Simulation summary

* gaseous WO2F, name: fluorodioxotungsten: binary-encounter-Bethe (BEB) theory on G0W0 levels//ωB97X-D3(BJ) (remark: not checked against measurements) electron-impact TICS at 12 eV 0.101 Å², electron-impact TICS at 15 eV 0.674 Å², electron-impact TICS at 20 eV 2.37 Å², electron-impact TICS at 30 eV 4.94 Å², electron-impact TICS at 50 eV 7.40 Å², electron-impact TICS at 70 eV 8.30 Å²
* gaseous MoF5(NH2), name: amidopentafluoromolybdenum: binary-encounter-Bethe (BEB) theory on G0W0 levels//ωB97X-D3(BJ) (remark: not checked against measurements) electron-impact TICS at 12 eV 0.000570 Å², electron-impact TICS at 15 eV 0.247 Å², electron-impact TICS at 20 eV 2.13 Å², electron-impact TICS at 30 eV 6.00 Å², electron-impact TICS at 50 eV 10.1 Å², electron-impact TICS at 70 eV 11.8 Å²
* gaseous NH2F, name: fluoroamine: binary-encounter-Bethe (BEB) theory on G0W0 levels//ωB97X-D3(BJ) (remark: not checked against measurements) electron-impact TICS at 12 eV 0.0249 Å², electron-impact TICS at 15 eV 0.222 Å², electron-impact TICS at 20 eV 0.789 Å², electron-impact TICS at 30 eV 1.98 Å², electron-impact TICS at 50 eV 3.24 Å², electron-impact TICS at 70 eV 3.72 Å²
* gaseous RuFCl2, name: dichlorofluororuthenium: binary-encounter-Bethe (BEB) theory on G0W0 levels//ωB97X-D3(BJ) (remark: not checked against measurements) electron-impact TICS at 12 eV 0.252 Å², electron-impact TICS at 15 eV 1.62 Å², electron-impact TICS at 20 eV 4.56 Å², electron-impact TICS at 30 eV 8.57 Å², electron-impact TICS at 50 eV 12.0 Å², electron-impact TICS at 70 eV 12.8 Å²
* gaseous SnCl4(NMe3), name: tetrachloro(trimethylamine)tin: binary-encounter-Bethe (BEB) theory on G0W0 levels//ωB97X-D3(BJ) (remark: not checked against measurements) electron-impact TICS at 12 eV 0.469 Å², electron-impact TICS at 15 eV 3.84 Å², electron-impact TICS at 20 eV 10.5 Å², electron-impact TICS at 30 eV 19.9 Å², electron-impact TICS at 50 eV 27.2 Å², electron-impact TICS at 70 eV 28.4 Å²
* gaseous GaH3(CO), name: carbonyltrihydridogallium: binary-encounter-Bethe (BEB) theory on G0W0 levels//ωB97X-D3(BJ) (remark: not checked against measurements) electron-impact TICS at 12 eV 0.273 Å², electron-impact TICS at 15 eV 1.10 Å², electron-impact TICS at 20 eV 2.53 Å², electron-impact TICS at 30 eV 4.80 Å², electron-impact TICS at 50 eV 6.72 Å², electron-impact TICS at 70 eV 7.21 Å²
* gaseous Si(OMe)3(OEt), name: ethoxytrimethoxysilane: binary-encounter-Bethe (BEB) theory on G0W0 levels//ωB97X-D3(BJ) (remark: not checked against measurements) electron-impact TICS at 12 eV 0.344 Å², electron-impact TICS at 15 eV 2.21 Å², electron-impact TICS at 20 eV 7.17 Å², electron-impact TICS at 30 eV 15.1 Å², electron-impact TICS at 50 eV 22.2 Å², electron-impact TICS at 70 eV 24.2 Å²
* gaseous ZrOCl2, name: dichlorooxozirconium: binary-encounter-Bethe (BEB) theory on G0W0 levels//ωB97X-D3(BJ) (remark: not checked against measurements) electron-impact TICS at 12 eV 0.0584 Å², electron-impact TICS at 15 eV 1.79 Å², electron-impact TICS at 20 eV 4.87 Å², electron-impact TICS at 30 eV 8.75 Å², electron-impact TICS at 50 eV 11.9 Å², electron-impact TICS at 70 eV 12.6 Å²
* gaseous GeMe(OMe)3, name: trimethoxy(methyl)germane: binary-encounter-Bethe (BEB) theory on G0W0 levels//ωB97X-D3(BJ) (remark: not checked against measurements) electron-impact TICS at 12 eV 0.459 Å², electron-impact TICS at 15 eV 2.03 Å², electron-impact TICS at 20 eV 6.39 Å², electron-impact TICS at 30 eV 13.1 Å², electron-impact TICS at 50 eV 19.0 Å², electron-impact TICS at 70 eV 20.5 Å²
* gaseous SnCl4(NH3), name: amminetetrachlorotin: binary-encounter-Bethe (BEB) theory on G0W0 levels//ωB97X-D3(BJ) (remark: not checked against measurements) electron-impact TICS at 12 eV 0.196 Å², electron-impact TICS at 15 eV 3.04 Å², electron-impact TICS at 20 eV 8.00 Å², electron-impact TICS at 30 eV 14.6 Å², electron-impact TICS at 50 eV 19.7 Å², electron-impact TICS at 70 eV 20.4 Å²
* gaseous TaCl4(OiPr), name: tetrachloro(isopropoxo)tantalum: binary-encounter-Bethe (BEB) theory on G0W0 levels//ωB97X-D3(BJ) (remark: not checked against measurements) electron-impact TICS at 12 eV 0.426 Å², electron-impact TICS at 15 eV 3.50 Å², electron-impact TICS at 20 eV 10.2 Å², electron-impact TICS at 30 eV 19.3 Å², electron-impact TICS at 50 eV 26.6 Å², electron-impact TICS at 70 eV 28.0 Å²
* gaseous MoCl5(OH), name: pentachloro(hydroxo)molybdenum: binary-encounter-Bethe (BEB) theory on G0W0 levels//ωB97X-D3(BJ) (remark: not checked against measurements) electron-impact TICS at 12 eV 0.468 Å², electron-impact TICS at 15 eV 3.53 Å², electron-impact TICS at 20 eV 9.44 Å², electron-impact TICS at 30 eV 17.1 Å², electron-impact TICS at 50 eV 23.1 Å², electron-impact TICS at 70 eV 24.2 Å²